Simulation summary

Formula & Space group & System & Method & Theoretical VBM–CBM gap [eV] \\
\hline
rhombohedral ZrSiC$_2$ & R3m, rhombohedral & ε$_{biax}$ = +4.5% in the (0001) plane, all other strains zero & GW (G0W0 from PBEsol) & 1.6 \\
orthorhombic ordered Si$_{0.5}$Ge$_{0.5}$O$_2$ & Cmmm, orthorhombic & - & HSE06 & 4.3 \\
orthorhombic PbSi$_5$C$_4$Ge$_2$ & Pmm2, orthorhombic & - & AM05 & 0.0 \\
Mg2TiSiO6 & R3 & -1.6% biaxial strain in the (10-10) plane & r2SCAN & 3.9 \\